Simulation summary

transition-state theory on RPBE with r2SCAN+rVV10's prefactor run on individual H atom on the (110) surface of Cu (remark: the same calculation in r2SCAN+rVV10 missed its lab check on barriers) finished: site-to-site jump frequency per path along the easiest direction at 25 °C = 7.5e+10 s⁻¹, site-to-site jump frequency per path along the easiest direction at 100 °C = 2.2e+11 s⁻¹, site-to-site jump frequency per path along the easiest direction at 250 °C = 7.7e+11 s⁻¹